Calculated properties

Task: estimate the rigid-ion Morse (force field) result for MgCoO2 (Pmn2_1) (remark: not the ground state).
Answer: shear modulus (Hill average) 18.58 GPa, Young's modulus (Hill average) 52.64 GPa and highest zone-centre vibration of the computed cell 670.8 cm⁻¹

Experimentally, Sn3N4 (γ, spinel, Fd-3m) has a shear modulus of 64 GPa (nanoindentation).
Q: What does PET-OMat-S (machine-learned potential) give for Sn3N4 (I-43d)?
A: The shear modulus (Hill average) is 43.80 GPa, the Young's modulus (Hill average) is 113.1 GPa, the elastic constant C11 is 114.0 GPa, the elastic constant C12 is 78.26 GPa, the elastic constant C44 is 78.54 GPa and the Poisson's ratio (Hill average) is 0.291.

Task: estimate the DFT (LDA) result for MgCdZn2O4 (Pmm2).
Answer: shear modulus (Hill average) 34.07 GPa, Young's modulus (Hill average) 94.55 GPa, Poisson's ratio (Hill average) 0.388, longitudinal speed of sound in a polycrystal 5.775 km/s and transverse speed of sound in a polycrystal 2.475 km/s

Q: What does PET-OMat-S (machine-learned potential) give for CsHg4As3 (P4/mmm)?
A: The shear modulus (Hill average) is 7.11 GPa, the Young's modulus (Hill average) is 19.23 GPa, the elastic constant C11 is 36.09 GPa, the elastic constant C12 is 20.08 GPa, the elastic constant C13 is 16.44 GPa and the elastic constant C33 is 23.50 GPa.